ScInS3 (Cmc2_1) | DFT (r2SCAN) | formation energy from the elements: -1.44 eV/atom
tricalcium borate (R-3c) | DFT (r2SCAN) | formation energy from the elements: -3.15 eV/atom [lab value: formation enthalpy -3421.3 kJ/mol, or -3.2235 eV/atom (298 K)]
Ca2CuO3 (Immm) | r²SCAN+U | formation energy from the elements: -2.48 eV/atom
Ta3Al (Pm-3n) | revTPSS | formation energy from the elements: -0.11 eV/atom [lab value: Ta3Al (phase not stated): formation enthalpy -37.2 kJ/mol (298 K, Knudsen effusion mass spectrometry)]
Li3Ag2 (Cmcm) | r²SCAN+rVV10 | formation energy from the elements: -0.12 eV/atom
Nb2Si (I4/mcm) | DFT (r2SCAN) | formation energy from the elements: -0.63 eV/atom
Ag6SiO4(SO4) (I41/amd) | DFT (r2SCAN) | formation energy from the elements: -1.08 eV/atom
LiAlS2 (Pna21) | DFT (r2SCAN) | formation energy from the elements: -1.48 eV/atom